Simulation summary

Ga4N3As [P3m1, no. 156]
functional: r2SCAN
average volume per atom: 13.8 Å^3/atom

CsVS3 [C2221]
functional: rev-vdW-DF2
theoretical E_g: 0.00 eV

K2Po [I4/mmm]
functional: PBEsol
theoretical E_g: 1.63 eV

Mg3Cd3S5Se [P3m1]
functional: PET-OMAD-S (machine-learned potential)
E_f: -0.99 eV/atom

Na3InI2Cl4 [P-1, no. 2], (001)-plane biaxial strain: +1%
functional: r2SCAN
remark: without LO-TO splitting
ω_max(Γ): 225 cm⁻¹

InGa2As3 [Imm2]
functional: PBEsol
average volume per atom: 24.4 Å^3/atom

Sc3GaO [Pmmm]
functional: MACE-MPA-0 (machine-learned potential)
average volume per atom: 17.1 Å^3/atom

VWRhPt [Pmmm, no. 47]
functional: BEEF-vdW
average volume per atom: 14.7 Å^3/atom

ZnMn2SnO6 [R3, no. 146]
functional: mBEEF
net spin moment: 0.80 Bohr magnetons per atom

BaAlGaSe4 [Ama2, no. 40]
functional: HSE06
theoretical minimum vertical band gap: 3.478 eV

D019 WCo3 [P63/mmc], +3% biaxial strain in the (10-10) plane
functional: BEEF-vdW
theoretical E_g: 0.00 eV

BaNiSn3 [I4mm]
functional: PBEsol
ρ_0λ along c: 24.52 10⁻¹⁶ Ω m²